DFT results

the gas-phase dissociative ionization e⁻ + La(vinyl)Cl2 → La(vinyl)Cl⁺ + Cl + 2 e⁻ by CCSD(T)//ωB97X-D3(BJ) (remark: not checked against measurements) => 0 K thermochemical limit for the reaction 10.70 eV
appearance of Cl⁺ from gaseous SeOCl under electron impact (co-products: SeO + 2 e⁻) by PBE0-D3(BJ)//ωB97X-D3(BJ) (remark: not checked against measurements) => 0 K thermochemical limit for the reaction 15.35 eV
the gas-phase dissociative electron attachment e⁻ + ClOF → ClO⁻ + F by r2SCAN-D4//ωB97X-D3(BJ) (remark: not checked against measurements) => 0 K thermochemical limit for the reaction -0.37 eV
the gas-phase dissociative electron attachment e⁻ + SiCl2 → SiCl⁻ + Cl by r2SCAN-D4//ωB97X-D3(BJ) (remark: not checked against measurements) => 0 K thermochemical limit for the reaction 3.07 eV
dissociative electron attachment to gas-phase TiCl$_{3}$(OH) yielding TiCl$_{2}$(OH)⁻ + Cl by CCSD(T)//ωB97X-D3(BJ) (remark: not checked against measurements; some of this molecule's thresholds have a large triples correction; a structure keeps a stray imaginary mode) => 0 K thermochemical limit for the reaction 2.71 eV
gas-phase dissociative electron attachment e⁻ + SiMe2(OMe)2 → SiMe(OMe)2⁻ + CH3 by ωB97M-V//ωB97X-D3(BJ) (remark: not checked against measurements) => 0 K thermochemical limit for the reaction 2.92 eV
gas-phase dissociative ionization e⁻ + InCl(NEtMe) → In(NEtMe)⁺ + Cl + 2 e⁻ by ωB97M-V//ωB97X-D3(BJ) (remark: not checked against measurements) => 0 K thermochemical limit for the reaction 9.27 eV
gas-phase dissociative ionization e⁻ + SiF(OEt) → Si(OEt) + F⁺ + 2 e⁻ by r2SCAN-D4//ωB97X-D3(BJ) (remark: not checked against measurements) => 0 K thermochemical limit for the reaction 23.92 eV
dissociative electron attachment to gas-phase CBr$_{2}$I$_{2}$ yielding CBrI$_{2}$⁻ + Br by PBE0-D3(BJ)//ωB97X-D3(BJ) (remark: not checked against measurements) => 0 K thermochemical limit for the reaction -0.16 eV
the gas-phase ion-pair formation e⁻ + AlMe(OH2) → Al(OH2)⁺ + CH3⁻ + e⁻ by CCSD(T)//ωB97X-D3(BJ) (remark: not checked against measurements) => 0 K thermochemical limit for the reaction 8.04 eV
gas-phase ion-pair formation e⁻ + ZnH(SMe) → Zn(SMe)⁺ + H⁻ + e⁻ by CCSD(T)//ωB97X-D3(BJ) (remark: not checked against measurements) => 0 K thermochemical limit for the reaction 10.38 eV
dissociative electron attachment to gas-phase CuCl(OH) yielding Cl⁻ and Cu(OH) by PBE0-D3(BJ)//ωB97X-D3(BJ) (remark: not checked against measurements; the double hybrid and the other functionals disagree) => 0 K thermochemical limit for the reaction -0.23 eV
gas-phase dissociative ionization e⁻ + SiEt4 → SiEt3 + C2H5⁺ + 2 e⁻ by B2GP-PLYP-D3(BJ)//ωB97X-D3(BJ) (remark: not checked against measurements) => 0 K thermochemical limit for the reaction 11.77 eV
gas-phase dissociative ionization e⁻ + SiMe2I2 → SiMe2I + I⁺ + 2 e⁻ by CCSD(T)//ωB97X-D3(BJ) (remark: not checked against measurements) => 0 K thermochemical limit for the reaction 13.49 eV
gas-phase dissociative ionization e⁻ + InF3(NCMe) → InF3⁺ + MeCN + 2 e⁻, NCMe: acetonitrile by ωB97M-V//ωB97X-D3(BJ) (remark: not checked against measurements) => 0 K thermochemical limit for the reaction 14.06 eV
formation of the Ta(OH)$_{2}$⁺/OH⁻ ion pair in electron collisions with free Ta(OH)$_{3}$ molecules by r2SCAN-D4//ωB97X-D3(BJ) (remark: not checked against measurements; a ground state's spin is unsure) => 0 K thermochemical limit for the reaction 10.40 eV
gas-phase dissociative ionization e⁻ + SiI(OMe)2 → Si(OMe)2 + I⁺ + 2 e⁻ by CCSD(T)//ωB97X-D3(BJ) (remark: not checked against measurements) => 0 K thermochemical limit for the reaction 11.46 eV
the gas-phase dissociative electron attachment e⁻ + Si(OMe)4 → Si(OMe)3⁻ + OCH3 by B2GP-PLYP-D3(BJ)//ωB97X-D3(BJ) (remark: not checked against measurements) => 0 K thermochemical limit for the reaction 4.02 eV
electron-impact ion-pair formation from gas-phase SiBr$_{2}$ giving SiBr⁺ and Br⁻ by ωB97M-V//ωB97X-D3(BJ) (remark: not checked against measurements) => 0 K thermochemical limit for the reaction 7.57 eV
dissociative electron attachment to gas-phase YFCl$_{2}$ yielding Cl⁻ and YFCl by r2SCAN-D4//ωB97X-D3(BJ) (remark: not checked against measurements) => 0 K thermochemical limit for the reaction 1.72 eV
gas-phase dissociative ionization e⁻ + Rh(allyl)2 → Rh(allyl)⁺ + allyl + 2 e⁻ by ωB97M-V//ωB97X-D3(BJ) (remark: not checked against measurements; unsure, as CCSD(T) disagrees) => 0 K thermochemical limit for the reaction 9.33 eV
gas-phase electron–RuF3Cl collision process yielding the RuF3⁺ fragment ion, a neutral Cl atom and 2 free electrons by CCSD(T)//ωB97X-D3(BJ) (remark: not checked against measurements; some of this molecule's thresholds have a large triples correction; a ground state's spin is unsure) => 0 K thermochemical limit for the reaction 13.10 eV
dissociative electron attachment to gas-phase HfF$_{2}$Cl$_{2}$ yielding HfF$_{2}$Cl⁻ + Cl by B2GP-PLYP-D3(BJ)//ωB97X-D3(BJ) (remark: not checked against measurements) => 0 K thermochemical limit for the reaction 4.00 eV
the gas-phase dissociative electron attachment e⁻ + SnMe2(NH2) → SnMe(NH2)⁻ + CH3 by PBE0-D3(BJ)//ωB97X-D3(BJ) (remark: not checked against measurements) => 0 K thermochemical limit for the reaction 0.88 eV
gas-phase ion-pair formation e⁻ + SnCl2(OMe) → SnCl2⁻ + OCH3⁺ (rearranged) + e⁻ by ωB97M-V//ωB97X-D3(BJ) (remark: not checked against measurements) => 0 K thermochemical limit for the reaction 6.84 eV
gas-phase ion-pair formation e⁻ + HfCl2(NEtMe) → HfCl(NEtMe)⁺ (rearranged) + Cl⁻ + e⁻ by B2GP-PLYP-D3(BJ)//ωB97X-D3(BJ) (remark: not checked against measurements) => 0 K thermochemical limit for the reaction 7.83 eV
gas-phase dissociative ionization e⁻ + GeHMe3 → GeMe3 + H⁺ + 2 e⁻ by B2GP-PLYP-D3(BJ)//ωB97X-D3(BJ) (remark: not checked against measurements) => 0 K thermochemical limit for the reaction 17.14 eV
gas-phase ion-pair formation e⁻ + RhCp(CO)(py) → RhCp(CO)⁻ + pyridine⁺ + e⁻, py: pyridine by r2SCAN-D4//ωB97X-D3(BJ) (remark: not checked against measurements) => 0 K thermochemical limit for the reaction 8.80 eV
electron-impact ion-pair formation of Zn⁺ and Br⁻ from gas-phase ZnBr by B2GP-PLYP-D3(BJ)//ωB97X-D3(BJ) (remark: not checked against measurements) => 0 K thermochemical limit for the reaction 7.68 eV
the gas-phase dissociative ionization e⁻ + TeO2Cl → TeOCl + O⁺ + 2 e⁻ by PBE0-D3(BJ)//ωB97X-D3(BJ) (remark: not checked against measurements) => 0 K thermochemical limit for the reaction 16.14 eV
dissociative electron attachment to gas-phase CF$_{3}$CF=CHF forming CF$_{3}$CFCF⁻ + H, parent molecule: (Z)-1,2,3,3,3-pentafluoropropene by r2SCAN-D4//ωB97X-D3(BJ) (remark: not checked against measurements) => 0 K thermochemical limit for the reaction 2.18 eV
gas-phase dissociative electron attachment e⁻ + ZrCl3(OSiMe3) → ZrCl2(OSiMe3)⁻ + Cl by r2SCAN-D4//ωB97X-D3(BJ) (remark: not checked against measurements) => 0 K thermochemical limit for the reaction 4.22 eV